Calculated properties

HfSi thermal ALD on HfSi(210), Si-terminated (axes b < c < a), dosing HfCl₄, then SiH₄, then H₂, doses: 10 Pa for 2 s then 100 Pa for 10 s then 100 Pa for 10 s, with 5 s purges | a mean-field microkinetic model on r2SCAN+rVV10//rev-vdW-DF2 (worse than guessing on published processes) (remark: this model missed its lab check; some by-products' volatility is assumed; no growth of HfSi; that may be false, as this functional puts deposition too far uphill) | net Hf growth per cycle (400 °C): 0.00 atoms/nm² | net Si growth per cycle (400 °C): 0.00 atoms/nm²